Task: estimate the DFT-HSE06 result for Cu on Zn's site in ZnTe (F-43m) (in its lowest form at each charge) (remark: not checked against measurements).
Answer: acceptor ionization energy (0/−) 0.19 eV, pressure coefficient of ε(0/-1) − E$_V$ -8 meV/GPa and pressure coefficient of E$_C$ − ε(0/-1) 117 meV/GPa
Experiment gives ZnTe (F-43m) a defect level above the valence band of 150 meV, or 0.15 eV (for Cu, acceptor).

Q: What does DFT-HSE06 give for the complex formed by a C substitutional on Si and a C substitutional on Si in beta-silicon nitride (#176) (total spin moment of 1 μB in the -1 charge state and 0 μB in the -2 charge state, with a metastable structure in the -1 charge state) (remark: one charge is never the lowest (negative U))?
A: The trap level E$_t$ − E$_v$ (−/2−) is 1.41 eV and the trap depth E$_c$ − E$_t$ (−/2−) is 4.35 eV.

Q: What does G0W0@r2SCAN + r2SCAN+rVV10 relaxation energies give for the Pd interstitial in CdMg$_3$Te$_4$ (#215) (atomically ordered alloy) (remark: a lower state may be missing; spin-orbit coupling matters here, and is left out; less sure for a partly filled d or f shell; the host's gap may be too narrow; not converged with the cell's size; not checked against measurements)?
A: The trap level E$_t$ − E$_v$ (+/0) is 0.81 eV.

Task: estimate the r2SCAN with HSE06 band edges result for a Mo substitutional on Zr in lead zirconate (#55) (remark: less sure for a partly filled d or f shell; a charge may not be stable; the host's gap is unsure).
Answer: trap level E$_t$ − E$_v$ (+/0) 2.55 eV, donor ionization energy (+/0) 1.30 eV, acceptor ionization energy (0/−) 2.73 eV, trap depth E$_c$ − E$_t$ (0/−) 1.12 eV, trap level E$_t$ − E$_v$ (−/4−) 3.75 eV and trap depth E$_c$ − E$_t$ (−/4−) 0.10 eV

Task: estimate the DFT-HSE06 result for Ir on Ce's site in ceria (CeO2) (Fm-3m) (remark: spin-orbit coupling matters here, and is left out; less sure for a partly filled d or f shell; r2SCAN misplaces the host's 4f levels; a charge may not be stable; the host's gap may be too narrow).
Answer: trap level E$_t$ − E$_v$ (2+/+) 2.00 eV, trap depth E$_c$ − E$_t$ (2+/+) 1.63 eV, trap level E$_t$ − E$_v$ (+/0) 2.01 eV, donor ionization energy (+/0) 1.62 eV, trap level E$_t$ − E$_v$ (−/2−) 2.70 eV and trap depth E$_c$ − E$_t$ (−/2−) 0.93 eV

Q: What does dielectric-dependent range-separated hybrid r2SCAN give for Cr_W defect in a free-standing 2H-WTe$_2$ monolayer (remark: a charge is only barely stable; such values missed their lab check)?
A: The trap level E$_t$ − E$_v$ (+/0) is 0.11 eV, the donor ionization energy (+/0) is 1.79 eV and the position of the +1/0 defect transition level relative to E$_{vac}$ is -5.09 eV.

Task: estimate the DFT-HSE06 result for an Ir substitutional on Ga in gallium antimonide (remark: an unsure finite-size correction; spin-orbit coupling matters here, and is left out; less sure for a partly filled d or f shell).
Answer: acceptor ionization energy (0/−) 0.57 eV and trap depth E$_c$ − E$_t$ (0/−) 0.31 eV

Task: estimate the r2SCAN with HSE06 band edges + a hydrogenic model with r2SCAN's band mass result for interstitial Li in wurtzite InN (P63mc) (remark: an unsure finite-size correction; a lower state may be missing; this method missed its lab check).
Answer: trap level E$_t$ − E$_v$ (+/0) 0.67 eV and donor ionization energy (+/0) 0.01 eV

Task: estimate the DD-r2SCAN result for the complex formed by a Zn substitutional on Al and a N substitutional on O in α-alumina (#167) (most favourable atomic arrangement for each defect charge) (remark: not checked against measurements).
Answer: acceptor ionization energy (0/−) 3.10 eV, pressure coefficient of ε(0/-1) − E$_V$ 0 meV/GPa and pressure coefficient of E$_C$ − ε(0/-1) 51 meV/GPa

Q: What does DFT-r2SCAN give for La on Zr's site next to Ti on Zr's site in monoclinic ZrO2 (P21/c) (in its lowest form at each charge) (remark: not checked against measurements)?
A: The trap level E$_t$ − E$_v$ (−/2−) is 3.67 eV, the pressure coefficient of ε(-1/-2) − E$_V$ is 12 meV/GPa and the pressure coefficient of E$_C$ − ε(-1/-2) is -11 meV/GPa.

Q: What does DFT-HSE06 give for Mg on Sc's site next to a vacancy of O in cubic Sc2O3 (Ia-3) (in its lowest form at each charge) (remark: its two charges lie on unlike sites or axes; not checked against measurements)?
A: The trap level E$_t$ − E$_v$ (+/0) is 3.92 eV, the pressure coefficient of ε(+1/0) − E$_V$ is -7 meV/GPa and the pressure coefficient of E$_C$ − ε(+1/0) is 16 meV/GPa.

Q: What does DD-r2SCAN give for a Zn substitutional on Ti in anatase titanium dioxide (net spin moment: 1 μB for charge +1, 0 μB for charge 0) (remark: the same atoms are lower as another defect)?
A: The trap level E$_t$ − E$_v$ (+/0) is 1.10 eV and the donor ionization energy (+/0) is 2.87 eV.

Q: What does DFT-HSE06 give for interstitial C in Ga3AlP4 (P-43m) (an ordered alloy) (remark: a lower state may be missing; a charge may not be stable; this method missed its lab check)?
A: The trap level E$_t$ − E$_v$ (2+/+) is 0.14 eV and the trap depth E$_c$ − E$_t$ (2+/+) is 2.14 eV.

Task: estimate the rev-vdW-DF2 result for Ge on S's site in free-standing monolayer 1T-HfS2 (remark: such values missed their lab check).
Answer: trap level E$_t$ − E$_v$ (2+/0) 0.96 eV, trap depth E$_c$ − E$_t$ (2+/0) 0.26 eV and position of the +2/0 defect transition level relative to E$_{vac}$ -5.56 eV

Q: What does r2SCAN+rVV10 with HSE06 band edges give for a Pd substitutional on Al in Al$_2$SbAs (#115) (atomically ordered alloy) (remark: spin-orbit coupling matters here, and is left out; less sure for a partly filled d or f shell)?
A: The trap level E$_t$ − E$_v$ (+/0) is 0.39 eV, the donor ionization energy (+/0) is 0.95 eV, the acceptor ionization energy (0/−) is 0.86 eV and the trap depth E$_c$ − E$_t$ (0/−) is 0.47 eV.

Task: estimate the DFT-HSE06 result for the B interstitial in low quartz (silica) (net spin moment: 0 μB for charge +3, 1 μB for charge +2) (remark: one charge is never the lowest (negative U); an unsure charge correction).
Answer: trap level E$_t$ − E$_v$ (3+/2+) 3.50 eV and trap depth E$_c$ − E$_t$ (3+/2+) 4.32 eV

Q: What does DFT-HSE06 give for Ag on Zn's site next to N on O's site in wurtzite ZnO (P63mc) (in its lowest form at each charge) (remark: not checked against measurements)?
A: The acceptor ionization energy (0/−) is 1.29 eV, the pressure coefficient of ε(0/-1) − E$_V$ is 1 meV/GPa and the pressure coefficient of E$_C$ − ε(0/-1) is 15 meV/GPa.

Q: What does DD-RSH-CAM give for a Cd substitutional on Si in zircon-type ZrSiO$_4$?
A: The trap level E$_t$ − E$_v$ (+/2−) is 2.95 eV and the trap depth E$_c$ − E$_t$ (+/2−) is 5.05 eV.

Q: What does DD-r2SCAN give for the complex formed by a Lu substitutional on Hf and a F substitutional on O in monoclinic hafnium oxide (#14) (most favourable atomic arrangement for each defect charge) (remark: not checked against measurements)?
A: The acceptor ionization energy (0/−) is 6.20 eV, the pressure coefficient of ε(0/-1) − E$_V$ is 24 meV/GPa and the pressure coefficient of E$_C$ − ε(0/-1) is -16 meV/GPa.

Task: estimate the DFT-HSE06 result for the Ni interstitial in orthorhombic germanium selenide (remark: a lower state may be missing; less sure for a partly filled d or f shell; this method missed its lab check).
Answer: trap level E$_t$ − E$_v$ (2+/+) 0.33 eV

Task: estimate the DD-r2SCAN result for the complex formed by a N substitutional on O and a Ga substitutional on Mg in magnesium oxide (most favourable atomic arrangement for each defect charge) (remark: not checked against measurements).
Answer: trap level E$_t$ − E$_v$ (+/0) 2.80 eV, pressure coefficient of ε(+1/0) − E$_V$ -2 meV/GPa and pressure coefficient of E$_C$ − ε(+1/0) 67 meV/GPa

Task: estimate the DD-RSH-CAM result for a C substitutional on Ga in luzonite-type AlGa$_3$As$_4$ (atomically ordered alloy) (remark: this method missed its lab check).
Answer: trap level E$_t$ − E$_v$ (+/0) 1.19 eV, donor ionization energy (+/0) 0.71 eV, acceptor ionization energy (0/−) 1.50 eV and trap depth E$_c$ − E$_t$ (0/−) 0.40 eV

Task: estimate the rev-vdW-DF2 result for an adatom of Re on free-standing monolayer 2H-WSe2 (remark: the same atoms are lower as another defect; such values missed their lab check).
Answer: trap level E$_t$ − E$_v$ (+/0) 0.25 eV, donor ionization energy (+/0) 1.35 eV, position of the +1/0 defect transition level relative to E$_{vac}$ -5.07 eV, acceptor ionization energy (0/−) 0.98 eV, trap depth E$_c$ − E$_t$ (0/−) 0.62 eV and position of the 0/-1 defect transition level relative to E$_{vac}$ -4.33 eV

Q: What does r2SCAN with HSE06 band edges give for an Ag substitutional on Mg in magnesium aluminate spinel (#227) (remark: less sure for a partly filled d or f shell; the host's gap may be too narrow; this method missed its lab check)?
A: The trap level E$_t$ − E$_v$ (2+/+) is 0.85 eV, the trap depth E$_c$ − E$_t$ (2+/+) is 6.34 eV, the trap level E$_t$ − E$_v$ (+/0) is 1.66 eV, the donor ionization energy (+/0) is 5.53 eV, the acceptor ionization energy (0/−) is 2.91 eV and the trap depth E$_c$ − E$_t$ (0/−) is 4.27 eV.